Cs3In2Sb2 in Immm, (013) surface | r²SCAN+rVV10 | E_surf: 0.33 J/m²
monoclinic HgSH in P2₁/c | G0W0@r²SCAN | G0W0 onset of fast impact ionisation for electrons: 4.93 eV | calculated Eg (G0W0, as used in the ionization rates): 2.86 eV | hole energy at the onset of rapid impact ionization from G₀W₀: 7.9 eV | G0W0 quasiparticle lifetime of electrons 15 eV above the conduction band minimum: 0.58 fs
cubic MgO in Fm3̄m | r2SCAN | 1/α at 30.4 nm (TDDFT): 23.1 nm | 1/α at 58.4 nm (TDDFT): 7.0 nm | TDDFT reflectance at 30.4 nm: 0.59 % | TDDFT reflectance at 58.4 nm: 21.6 %
orthorhombic HoB in Cmcm | optB86b-vdW | ΔHf: -0.44 eV/atom
rhombohedral Zr₂Se₂S in R3̄m | r²SCAN+rVV10 | mean atomic volume: 22.1 Å³/atom
tetragonal Rh₇Sn in P4/mmm | the Boltzmann equation for a metal (on r²SCAN's electron-phonon coupling, with PBEsol's spin-orbit correction) | electronic mean free path ℓ at T = 300 K: 4.4 nm | intrinsic (phonon-limited) resistivity ρ at 300 K: 26.10 μΩ cm | line resistivity at 8 nm linewidth and 300 K (square cross-section, r2SCAN with any spin-orbit coupling correction): 34.2 μΩ cm | electron Drude lifetime τD at T = 300 K from r2SCAN, with spin–orbit correction if any: 10.2 fs | r2SCAN electrical resistivity anisotropy ratio (max/min, including any SOC correction): 1.95 | electrical resistivity due to phonon scattering at 300 K in the direction of highest conductivity (r²SCAN plus any spin-orbit coupling correction): 21.86 μΩ cm
(001)-oriented tetragonal CaIr₄Si₃ surface in P4/mmm | r2SCAN | E_surf: 1.45 J/m²
tetragonal Mg₃Nb₂O₈ in I4₁/a | r2SCAN | ΔHf: -2.94 eV/atom
triclinic Li₃V₅O₁₀ in P1̄ | r²SCAN+U (remark: without LO-TO splitting) | top zone-centre optical mode: 740 cm⁻¹
W2Sb2O9 in Pbcn | r²SCANh, of the electrons alone, at long wavelengths | Δn: 0.138 | refractive index: 2.248
triclinic Ga₂Ge₂O₇ in P1̄, temperature: 300 | Boltzmann equation in PET-MAD, on a structure that the potential relaxed and DFT didn't | relative coherence contribution to the lattice thermal conductivity at 300 K (BTE, machine-learned potential): 11.93 % | four-phonon scattering fraction for heat-carrying phonons at 300 K (BTE, MLIP): 6.3 % | phonon mean free path at which the normalized cumulative κL reaches 0.5 (BTE with an MLFF, T = 300 K): 22.7 nm | lattice thermal conductivity along the a axis at 300 K from the Boltzmann transport equation with a machine learning interatomic potential: 5.45 W/m-K | bb component of the lattice thermal conductivity tensor at 300 K (BTE with MLIP force constants): 5.60 W/m-K | κL,c(300 K) from MLIP + phonon BTE: 3.90 W/m-K
luzonite-type Ga₃AlAs₄ | ensemble Monte Carlo (on r²SCAN's valleys corrected by HSE06) | v_drift (electrons, F = 100 kV/cm): 0.85 10⁷ cm/s